First-principles data

Calculations on silicon migration along a Σ5 [001](210) symmetric tilt grain boundary of bcc-Mo with DFT-PBEsol (remark: the same calculation in r2SCAN missed its lab check; may depend on the cell's width) yield a migration energy of the Si interstitial or interstitialcy along [1-20] of 2.16 eV.